When a 2D form of monoclinic MoReS4 [C2/m] (layer count 1) is calculated with rev-vdW-DF2, the density of states N(E) averaged over approximately E_F ± 0.2 eV is 0.502 states/eV per atom.
We ran GGA-PBEsol on the (110) surface of TiNbGe4 [F222] (8.6 Å film) and found that its density of states N(E) averaged over approximately E_F ± 0.2 eV is 0.674 states/eV per atom.
We ran r²SCAN on orthorhombic Fe2CoPt [Immm] and found that its density of states N(E) averaged over approximately E_F ± 0.2 eV is 0.623 states/eV per atom, its mean Fermi velocity ⟨v_F⟩ is 3.919 10⁵ m/s, its spin polarization near E_F is -61.72 % and its largest local magnetic moment (spin contribution) is 3.066 μ_B.
We ran optB88-vdW on a sheet of LaYC2I2 [Cm] (1 layer) and found that its density of states N(E) averaged over approximately E_F ± 0.2 eV is 0.270 states/eV per atom.
When rhombohedral PdNiSi4(11-20) [R-3m] (7.9-Å-thick slab) is calculated with r²SCAN, the density of states N(E) averaged over approximately E_F ± 0.2 eV is 0.271 states/eV per atom.
When orthorhombic PtPdGeSi(010) [Pmc21] (18.3-Å-thick slab) is calculated with r²SCAN+SOC, the density of states N(E) averaged over approximately E_F ± 0.2 eV is 0.331 states/eV per atom.
When orthorhombic PtNiSi2(100) [Pmn21] (5.3-Å-thick slab) is calculated with GGA-PBEsol, the density of states N(E) averaged over approximately E_F ± 0.2 eV is 0.456 states/eV per atom.
When the (10-10) surface of HfZr2N3 [P-3m1] (11.1 Å film) is calculated with GGA-PBEsol, the density of states N(E) averaged over approximately E_F ± 0.2 eV is 0.371 states/eV per atom.
We ran optB88-vdW on orthorhombic AuCuSn2 [Pnnm] and found that its density of states N(E) averaged over approximately E_F ± 0.2 eV is 0.335 states/eV per atom.
When orthorhombic Fe2PtNi [Pmmm] is calculated with GGA-PBE, the density of states N(E) averaged over approximately E_F ± 0.2 eV is 0.640 states/eV per atom, the mean Fermi velocity ⟨v_F⟩ is 4.066 10⁵ m/s, the spin polarization near E_F is -48.88 % and the largest local magnetic moment (spin contribution) is 2.778 μ_B.
When the (10-10) facet of nickeline (NiAs) (15.6-Å-thick slab) is calculated with LDA, the density of states N(E) averaged over approximately E_F ± 0.2 eV is 0.585 states/eV per atom.
We ran r²SCAN+D3(BJ) on a sheet of PtTe [R-3m] (2 layers) and found that its density of states N(E) averaged over approximately E_F ± 0.2 eV is 0.455 states/eV per atom.
When orthorhombic CoNiSi4(100) [Pmmn] (3.8-Å-thick slab) is calculated with LDA, the density of states N(E) averaged over approximately E_F ± 0.2 eV is 0.443 states/eV per atom.
We ran r²SCAN on cubic In(001) [Im-3m] (9.5-Å-thick slab) (remark: doubtful) and found that its density of states N(E) averaged over approximately E_F ± 0.2 eV is 0.398 states/eV per atom.
We ran LDA on trigonal TiWCN [P3m1] and found that its density of states N(E) averaged over approximately E_F ± 0.2 eV is 0.541 states/eV per atom and its mean Fermi velocity ⟨v_F⟩ is 2.396 10⁵ m/s.
We ran LDA on a (100) film of CoB (about 8 Å thick) and found that its density of states N(E) averaged over approximately E_F ± 0.2 eV is 0.734 states/eV per atom.